Formula  Case  Theory  Remark  Distance of the departing oxygen atom from the attacked silicon atom [angstrom]  Si–N_mol distance at the attacked Si [angstrom]  Distance of the transferred hydrogen atom from the molecule's nitrogen atom [angstrom]  Distance d(O–H) between the leaving and transferred atoms [angstrom]
amorphous-phase Zn2SiO4  reaction Si-O + NH3 → Si-NH2 + H-O of one molecule with one Si-O bond, one low-TS site: 1.6 Å Si–O bond, target Si with 4 O nearest neighbours, departing O with 1 Si and 1 Zn nearest neighbours at an angle of 109° to the bond, after reaction (product)  r²SCAN+rVV10  a learned potential made the glass; other bonds change too  3.05  1.74  2.75  0.97